Simulation summary

[DFT (PBEsol)] MgZn5Se4Te2 (space group P3m1): average electron effective mass = 0.11 mₑ
[HSEsol] Al6P3As2Sb (space group #25): average electron effective mass = 0.29 mₑ
[DFT (PBEsol)] CsRbK4Te2H2 (space group #139): average electron effective mass = 0.45 mₑ
[LDA (VWN)] AsTeCl (space group #186): average electron effective mass = 0.18 mₑ
[r2SCAN meta-GGA] YScGaN3 (space group #156): average electron effective mass = 0.38 mₑ
[GAM] AgCuAl2Te4 (space group #121): average electron effective mass = 0.08 mₑ
[SCAN+rVV10] TiAs2O6Br2 (space group P-3): average electron effective mass = 0.95 mₑ
[WC] CsLiCdO2 (space group #12): average electron effective mass = 0.32 mₑ
[r2SCAN meta-GGA] InGaScAsS3 (space group #8) (remark: doubtful): average electron effective mass = 0.25 mₑ
[DFT (PBEsol)] AgCuCdSiTe4 (space group #82) (remark: doubtful: the gap is so narrow that the bands may be inverted): average electron effective mass = 0.04 mₑ
[DFT-LDA] CdZn3Te2S2 (space group Amm2): average electron effective mass = 0.08 mₑ
[DFT (PBEsol)] CsAuBr6 (space group R-3) (remark: doubtful): average electron effective mass = 1.35 mₑ
[DFT-LDA] LiSrAs (space group P-6m2): average electron effective mass = 0.83 mₑ
[TASK] Pb2SSe (space group #122) (remark: doubtful): average electron effective mass = 0.53 mₑ
[MGGAC] PGaO2S (space group #99): average electron effective mass = 0.24 mₑ
[SCAN+rVV10] Rb2K3AuO2Te (space group Pmm2) (remark: doubtful): average electron effective mass = 0.96 mₑ
[GLLB-SC] SrMgZn2HF7 (space group #38): average electron effective mass = 0.88 mₑ
[r2SCAN+D3(BJ)] InGeTe3 (space group P-31m): average electron effective mass = 0.16 mₑ
[r2SCAN meta-GGA] KGeO2H (space group #63): average electron effective mass = 0.95 mₑ
[DFT (PBEsol)] HgTlInSnI4 (space group Cm): average electron effective mass = 0.26 mₑ
[DFT (PBEsol)] RbIrS2 (space group #166): average electron effective mass = 0.35 mₑ
[MS1] RbK4AuAs2 (space group #166): average electron effective mass = 0.25 mₑ
[r2SCAN meta-GGA] Cs2TeS2 (space group #36) (remark: doubtful): average electron effective mass = 0.61 mₑ
[vdW-DF] CsK2I3 (space group #164): average electron effective mass = 0.34 mₑ
[HSE06 hybrid DFT] InGa2Al3As4Bi2 (space group #8) (remark: doubtful: the gap is so narrow that the bands may be inverted): average electron effective mass = 0.05 mₑ
[r2SCAN+D3(BJ)-ATM] TlNbO4 (space group #30): average electron effective mass = 0.92 mₑ
[HSE06 hybrid DFT] AgZn2GaS4 (space group #121): average electron effective mass = 0.19 mₑ
[rVV10] CaAuO2 (space group #12): average electron effective mass = 0.36 mₑ
[DFT (PBEsol)] Al3As2Bi (space group #44): average electron effective mass = 0.06 mₑ
[DFT-LDA] CaOF (space group #12): average electron effective mass = 1.30 mₑ
[HSE06 hybrid DFT] In5GaAs4Sb2 (space group #21) (remark: doubtful: the gap is so narrow that the bands may be inverted): average electron effective mass = 0.02 mₑ
[PBEsol+D3(BJ)] CsRbAu2Te2Se4 (space group C2) (remark: doubtful: the gap is so narrow that the bands may be inverted): average electron effective mass = 0.16 mₑ